Calculated properties

We ran rVV10 on Mg3Cu2ZnO6 (Pm) (remark: doubtful) and found that its maximum local spin moment is 0.109 μB.
We ran r²SCAN on MgMn3SeTe3 (C2) and found that its maximum local spin moment is 4.476 μB.
We ran HSE on VPb2I6 (C2/m) and found that its maximum local spin moment is 2.833 μB.
We ran AM05+SOC on MgVO2 (C2/m) (uniaxial [100] strain of -1%) and found that its maximum local spin moment is 2.201 μB and its maximum on-site orbital magnetic moment (absolute value) is 0.031 μB.
We ran HISS on LiLu2RuO6 (P21/c) (uniaxial [010] strain of -0.8%) and found that its maximum local spin moment is 1.926 μB, its strain energy is 0.391 meV per atom and its longitudinal stress in uniaxial tension (+) or compression (−) is -1.420 GPa.
We ran vdW-DF-cx on K2CrOCl5 (Cm) and found that its maximum local spin moment is 1.083 μB.
We ran HSE on MnZn2CoSe4 (P-42m) (+0.75% uniaxial strain along [001]) and found that its maximum local spin moment is 4.416 μB, its strain energy is 0.196 meV per atom and its longitudinal stress in uniaxial tension (+) or compression (−) is 0.351 GPa.
We ran BLYP+U on NaGdSe2 (R-3m) (-2.4% biaxial strain in the (0001) plane) and found that its maximum local spin moment is 6.866 μB.
When DyFe2O6 (P-31m) is calculated with GGA-PBEsol, the maximum local spin moment is 4.881 μB.
When MnTe (Cmc21) ((100)-plane biaxial strain: -1.2%) is calculated with AM05+U, the maximum local spin moment is 4.444 μB. In experiments on unstrained MnTe (NiAs type, P63/mmc), the ordered moment is 5 μB (for Mn).
When ZnIrF6 (R-3) is calculated with HSE, the maximum local spin moment is 0.631 μB.
We ran GGA-PBEsol on CuSnF6 (P-1) (-4.5% uniaxial strain along [010], other dimensions held) and found that its maximum local spin moment is 0.752 μB, its strain energy is 3.416 meV per atom and its longitudinal stress in uniaxial tension (+) or compression (−) is -1.849 GPa.